Calculations on layered hexagonal AlN alloyed with Lu (4.17% of the cation sublattice), flat layers imposed (fully relaxed Al₄₆Lu₂N₄₈ supercell, one special quasi-random structure) with PBEsol (remark: the same calculation in HSE06 missed its lab check) yield a calculated band gap (counting any defect levels) of 3.09 eV.
With transition-state theory on optB88-vdW//r2SCAN+rVV10, we obtain for the reaction O-H* + HBpin → O-B(pin)* + H2 (HBpin = pinacolborane) on amorphous SiO₂ with 4.1 OH/nm² (supercell area 1.45 nm², p_gas = 10 Pa) (remark: not checked against measurements; one patch of a glass that a learned potential made; the slab has a lower form) a log10 of the rate constant of desorption of the gaseous product in s⁻¹ (250 °C) of 12.8.
With transition-state theory on r2SCAN+rVV10, we obtain for tetrakis(ethylmethylamido)hafnium adsorbed on a full inhibitor layer of 3-hexyne (bound by hexyne → C6H9* + ½ H2; 2.7 per nm²), less one molecule per cell, on clean copper (111) surface (supercell area 1.48 nm², p_gas = 10 Pa) (remark: not checked against measurements; with estimated vibrations) a log10 of the equilibrium fractional coverage by the intact molecule, ignoring reactions (250 °C) of -7.1.
Calculations on S_F in alpha-AlF₃ (R3̄c) with r2SCAN with HSE06 band edges (remark: an unsure finite-size correction; the host's gap may be too narrow; this method missed its lab check) yield a transition level above valence band (+2/+1) of 2.32 eV and a transition level below conduction band (+2/+1) of 8.20 eV.
With r2SCAN with semicore states, we obtain for an In atom (bonded to 6 O at 2.08 to 2.33 Å) in amorphous InGaZnO4 (cooled at 3 K/ps) (defect-free, quenched sample 3) (remark: such values missed their lab check, which had only other elements; a learned potential made the glass) a quadrupole coupling C_Q of ¹¹⁵In of 176 MHz.
Calculations on F on O's site in HfZrO4 (Pc) (polar orthorhombic phase, Hf and Zr in alternate (001) planes, charge 0, spin 1/2, on the O site with 1 Hf and 2 Zr at a mean 2.11 Å, about C1 symmetry, nucleus: Zr with 6 O at 2.11 to 2.39 Å and 1 F at 2.20 Å, with the most spin) with PBEsol on HSE06 geometries (remark: hardly checked against measurements for such a metal; the orbital term is left out, and may be large; the isotropic part lacks core polarization) yield an axial ⁹¹Zr hyperfine coupling b (A∥ = a + 2b) of -11.3 MHz.
With RPBE ΔSCF on r2SCAN+rVV10 geometries, we obtain for a surface Si atom (bonded to 3 Co and 3 Si, and to C of the adsorbate; level with the adsorbate-free surface's top heavy atom) beside intact adsorbed CH3 on CoSi₂(111) (bare, Si-Co-Si termination) (surface concentration Γ = 0.91 nm⁻²) (remark: its lab check passed, but had no case like this) a core-level Si 2p3/2 binding energy (from the Fermi level, calibrated to one measured line) of 99.07 eV and a core-level Si 2p3/2 binding-energy shift (relative to the substrate's own line) of -0.43 eV.
Calculations on a free-standing (001) film of 3 cation layers cut from brookite (Pbca) TiO2 (indexed on a 9.2 × 5.4 × 5.1 Å cell, bare) with r2SCAN+rVV10 (remark: not checked against measurements; it may have no barrier to the lower form; only metastable) yield a mean cation Bader charge in cation layer 1 (counted from the surface, mean of both faces) of 2.28 e and a mean cation Bader charge in cation layer 2 (counted from the surface, mean of both faces) of 2.34 e.
With DD-r2SCAN, we obtain for S_O in monoclinic ZrO₂ (O site in a shell of 3 Zr, mean radius 2.09 Å, charge states +2 and +1 with net moments of 0 μB and 1 μB respectively) (remark: it has rearranged away from the named sites; a lower electronic state was found; one charge is never the lowest (negative U); the carrier changes its orbital on the way; the host also self-traps holes; such barriers missed their lab check, and real ones can be far lower) a classical capture barrier from the configuration-coordinate curves (hole capture at charge +1) of 0.05 eV and a Marcus capture barrier (hole capture at charge +1) of 0.05 eV.
With rev-vdW-DF2//r2SCAN+rVV10, we obtain for the reaction O-H* + Zr(NEtMe)4 → O-Zr(NEtMe)3* + HNEtMe (first ligand exchange) on hydroxylated (0001) surface of α-Al₂O₃ with a bridging OH density of 15.3 nm⁻² (1.37 nm² simulation cell) (remark: r2SCAN+rVV10 missed its lab check on barriers) an activation barrier (from the adsorbed state) of 0.41 eV, a transition-state energy (relative to the separated reactants) of -0.72 eV and a reverse barrier (from the adsorbed products) of 0.01 eV.
With r2SCAN, we obtain for an O atom (bonded to 3 In and 1 Ga; 3.29 Å from the defect) at interstitial H (charge +1; as a hydroxyl; nearest metals In at 2.5 Å, In at 2.7 Å, In at 2.7 Å, In at 2.9 Å and Ga at 2.9 Å) in amorphous InGaZnO_x (In/Ga/Zn molar ratio 3/2/1) (remark: not checked against measurements; a learned potential made the glass; without the cell's charged background, about 0.2 eV higher per unit of positive charge; with the core hole its sign may differ) an initial-state O 1s binding-energy shift (relative to its element's mean in the defect-free film) of 0.09 eV and an initial-state O 1s binding-energy shift (relative to the same atom without the defect) of -0.02 eV.
With ωB97X-D3(BJ), we obtain for gaseous MnI2⁺ (quintet, cation of: manganese diiodide) a harmonic wavenumber (mode 1 of 3 in ascending order) of 84 cm-1, a harmonic wavenumber (mode 2 of 3 in ascending order) of 230 cm-1 and a harmonic wavenumber (mode 3 of 3 in ascending order) of 264 cm-1.
Calculations on a surface F atom (bonded to 2 Hf; 1.6 Å below the surface's top heavy atom; one of 7 alike) of a-HfO₂ with F coverage of 6.7 nm⁻² with r2SCAN on r2SCAN+rVV10 geometries (remark: one small patch, and a learned potential made the glass; the surface is metastable, as it has a lower form) yield a Bader charge of F (ground state) of -0.74 e, a Bader charge of F (with the core hole, counting its charge) of 0.00 e and a range of the initial-state F 1s shifts over the like atoms (highest less lowest) of 1.05 eV.
With HSE06 (relaxed in HSE06), we obtain for nitrogen substituting for oxygen in amorphous Ga₂O₃ (3-fold O site, pre-defect bonds to Ga of 1.83/1.91/1.92 Å) (remark: a learned potential made the glass; not checked against measurements, and a related check on crystals missed; one site in one model) a reaction energy of filling the O vacancy (negative if favourable) (from ½N2, charge 0 when empty and -1 when filled, Fermi level at the conduction band minimum) of -1.12 eV and a reaction energy of filling the O vacancy (negative if favourable) (from ½N2, charge +2 when empty and -1 when filled, Fermi level at the conduction band minimum) of -2.53 eV.
Calculations on the reaction Ru(hfac)2(CO)2* → Ru(hfac)2(CO)* + CO* on Ru(0001) (hfac: hexafluoroacetylacetonate) with RPBE//rev-vdW-DF2 (remark: the reactant is unbound in this method, so this means little; the top lies below the separated reactants or products) yield an activation barrier from the adsorbed reactant of -0.48 eV.
With HSE06, we obtain for a vacancy of Si in diamond cubic Si (Fd-3m) (net spin 1 μB at charge -1 and 0 μB at charge -2) (remark: the spin is unsure; such values missed their lab check) a relaxation energy (charge -1, from the geometry of charge -2) of 0.22 eV and a relaxation energy (charge -2, from the geometry of charge -1) of 0.38 eV.